Computed values

α-cristobalite SiO2(101) with 4.9 single silanols per nm², C atom (in C6H19N3Sb; bonded to 3 H and N; C-N 1.48 Å; one of 2 alike) of reacted Sb(NMe2)3 (turned into C6H19N3Sb (with H from the slab, on O)), coverage 0.61 per nm² | HSE06 ΔSCF on r2SCAN+rVV10 geometries (remark: its lab check passed, but had no case like this; other products may be lower; less sure, as electrons probably drifted into a level that the hole pulls down) | binding energy Eb of the carbon 1s level with respect to the vacuum level of the surface without adsorbates (calibrated to one measured line): 291.79 eV